Simulation summary

Crystal  Symmetry  Method  Result
Zr3RhIr2Ga3  P-62m  r²SCAN  mean Bader charge on zirconium atoms 1.70 e; mean Bader charge on rhodium atoms -1.26 e; mean Bader charge on iridium atoms -1.95 e; mean Bader charge on gallium atoms 0.02 e
tetragonal Ti$_{12}$Zn$_{3}$Ga  P4/mmm, tetragonal  r²SCAN  mean Bader charge on titanium atoms 0.54 e; mean Bader charge on zinc atoms -1.60 e; mean Bader charge on gallium atoms -1.72 e
monoclinic BiZnCrO$_{5}$  P2$_{1}$/c, monoclinic  r²SCAN+U  mean Bader charge on bismuth atoms 1.97 e; mean Bader charge on zinc atoms 1.43 e; mean Bader charge on chromium atoms 2.09 e; mean Bader charge on oxygen atoms -1.10 e
Ba5HfN4F2  Amm2  r²SCAN  mean Bader charge on barium atoms 1.38 e; mean Bader charge on hafnium atoms 2.20 e; mean Bader charge on nitrogen atoms -1.84 e; mean Bader charge on fluorine atoms -0.88 e